Computed values

HSE gives an iron atom occupying a cobalt lattice site in Hf2CoGe2 [Cmmm] (site fraction 1/6) (remark: doubtful: it includes the strain energy of another functional's geometry) a substitution energy of -4.15 eV.
PET-OMat-S+D3(BJ) (machine-learned potential) predicts that an antimony atom occupying a tin lattice site in MgSnF6 [R-3] (site fraction 1/4) has a substitution energy of 1.76 eV.
HSE gives the (101) surface of MoPt3Cu2 [P4/mmm] (10.7 Å film) a WF of 5.05 eV.
r²SCAN gives Ni3RhAg2Cu6 [I4mm] a volumetric mass density of 9.767 g cm⁻³, an average nearest-neighbour interatomic distance of 2.517 Å, a lattice parameter a of 3.760 Å, a unit cell dimension c of 21.07 Å, a mean separation ⟨d⟩ between rhodium and its 12 closest neighbors of 2.580 Å and a mean separation ⟨d⟩ between nickel and its 12 closest neighbors of 2.542 Å.
r²SCAN+SOC predicts that Mo substituting for Y (site 2 of 2) in YSi3 [I4/mmm] (6.25% Mo) has a density of states within about 0.4 eV of the Fermi energy of 0.333 states/eV per atom.
HSE gives the (100) surface of LaCoN3 [P-1] (thickness t = 4.0 Å) a calculated energy band gap of 1.71 eV.
PET-OMat-S (machine-learned potential) gives a neutral rhodium antisite on the aluminum site in Ti2RhPtCu2Al2 [P-4m2] (32-atom cell, chemical potentials of the pure elements) a formation enthalpy of 1.31 eV.
HSE predicts that the (001) surface of Bi2SSe2 [Pnma] (5.8 Å film) has an average nearest-neighbour interatomic distance of 2.609 Å, an extent of the slab's atomic coordinates along the surface normal of 4.174 Å and a min. internuclear distance of 2.515 Å.